{"compound": "surface-bound atomic sulfur on rhodium (110)", "system": "S at 1.6 at./nm², strongest binding site", "method": "rev-vdW-DF2", "remark": "this method missed its lab check on pure metals", "S adsorption energy E_ads referenced to gas-phase H₂S minus H₂ (negative values are exothermic) [eV]": -2.47}